First-principles data

rVV10 run on C12H4Br4Se2S4 (P-1), on the lattice of C12H4I4Se2S4 (remark: doubtful: the gap is so narrow that the bands may be crossed or inverted) finished: computed electronic band gap = 0.1 eV
PBEsol run on MnRbSb (P4/nmm) (remark: not the ground state) finished: computed electronic band gap = 0.0 eV